{"formula": "MgCu2-type V2Zr", "case": "Ru_V defect, 1 in 16", "xc": "DFT (PBEsol)", "lattice constant a [Å]": 7.263, "mean distance from the doped site to its 6 nearest neighbours [Å]": 2.560, "change in volume per atom [%]": 0.219}
{"formula": "InSb", "case": "(110) film, about 9 Å thick", "xc": "DFT (LDA)", "electron affinity [eV]": 4.07}
{"formula": "AlGa2N3", "sg": "Cmc21, orthorhombic", "case": "Hg_Al defect, 1 in 4", "xc": "DFT (PBEsol)", "lattice constant a [Å]": 3.183, "lattice constant b [Å]": 16.71, "lattice constant c [Å]": 5.202, "mean distance from the doped site to its 4 nearest neighbours [Å]": 2.193, "change in volume per atom [%]": 4.245}
{"formula": "Bi4YLaLi6", "sg": "P2/m, monoclinic", "case": "Se_Bi defect (next to 2 La, 7 Li and 1 Y), 1 in 8", "xc": "DFT (PBE)", "lattice constant a [Å]": 7.412, "lattice constant b [Å]": 4.636, "lattice constant c [Å]": 8.056, "mean distance from the doped site to its 10 nearest neighbours [Å]": 3.091, "change in volume per atom [%]": -2.677}
{"formula": "SnPbS2(010) surface", "sg": "Amm2, orthorhombic", "case": "4.1 Å film", "xc": "DFT (PBEsol)", "electron affinity [eV]": 3.64}
{"formula": "Ti9Se2(010) surface", "sg": "Pbam, orthorhombic", "case": "7.7 Å film", "xc": "DFT (PBEsol)", "mean distance to the nearest neighbour [Å]": 2.653, "distance between the film's outermost nuclei [Å]": 6.173, "shortest distance between two atoms [Å]": 2.605}
{"formula": "Ni4LuP2(001) surface", "sg": "P42/mnm, tetragonal", "case": "8.9 Å film", "xc": "DFT (PBE)", "density of states within about 0.2 eV of the Fermi level [states/eV per atom]": 0.737}
{"formula": "WReS4", "sg": "Pm, monoclinic", "xc": "SevenNet-l3i5 (machine-learned potential)", "remark": "doubtful: it includes the strain energy of another functional's geometry", "energy of formation [eV per atom]": -0.60}
{"formula": "WMoO6", "sg": "Pmc21", "case": "sheet, 3 layers", "xc": "DFT (PBE)", "remark": "doubtful", "ionization potential [eV]": 8.62}
{"formula": "Ti2HfSrBa2O9", "sg": "P3m1, trigonal", "case": "neutral Sr_i defect, 30-atom cell", "xc": "DFT (PBE)", "remark": "doubtful", "net spin moment of the cell [μB]": 0.115, "largest spin moment on one atom [μB]": 0.086}
{"formula": "GeHfSn4N8", "sg": "Pm, monoclinic", "xc": "DFT (PBE)", "mean electron mass [electron masses]": 0.16}
{"formula": "FeRuZr2Se2", "sg": "R3m, rhombohedral", "xc": "DFT (PBE)", "remark": "without LO-TO splitting", "top optical phonon [cm⁻¹]": 254}